Task: estimate the rev-vdW-DF2 result for tetragonal Mg4Ta2Pd3Ir3 [P4/mmm, No. 123].
Answer: density of states within about 0.4 eV of the Fermi level 0.540 states/eV per atom

Task: estimate the WC result for SrTaNO2 [Pmc21] (+2% uniaxial strain along [010]).
Answer: hole mass (harmonic mean over directions) 0.700 m_e

In experiments on Cu2CdSnSe4 (I-42m), a = 5.826 Å (tetragonal) and the density is 5.76 g/cm³ (tetragonal).
Task: estimate the r2SCAN result for stannite Cu2CdSnSe4 [I-42m].
Answer: lattice constant a 5.856 Å, lattice constant c 11.47 Å, density 5.691 g/cm³, mean distance to the nearest neighbour 2.473 Å, shortest distance from Cu to its first shell of neighbours 2.422 Å and longest distance from Cu to its first shell of neighbours 2.422 Å

Task: estimate the PBEsol result for orthorhombic MgPd4Zn2Ga [Amm2, No. 38] (remark: doubtful: it relaxed to a cell whose proportions differ from the given one's by over 8%).
Answer: volume 14.2 Å³/atom

Q: What does r2SCAN give for orthorhombic Ca8Mg5Zn [Cmmm, No. 65]?
A: The lattice constant a is 5.387 Å, the lattice constant b is 31.15 Å, the lattice constant c is 5.385 Å, the density is 1.865 g/cm³, the mean distance to the nearest neighbour is 3.287 Å and the shortest distance from Zn to its first shell of neighbours is 3.294 Å.

Task: estimate the Tersoff (force field) result for 27H-SiC [P3m1, No. 156] (+1% biaxial strain in the (0001) plane).
Answer: energy relative to the unstrained cell 3.564 meV/atom and mean in-plane stress, positive in tension 5.737 GPa

Task: estimate the EV93 result for orthorhombic TaW3 [Immm, No. 71] (+3% biaxial strain in the (100) plane, other dimensions held).
Answer: density of states within about 0.2 eV of the Fermi level 0.405 states/eV per atom and mean Fermi velocity 6.644 10⁵ m/s

Q: What does HSE06 give for orthorhombic CdHg2S2Se [Cmc2_1, No. 36] (at 4.5 GPa)?
A: The longest distance from Se to its first shell of neighbours is 2.614 Å and the change in volume is -6.653 %.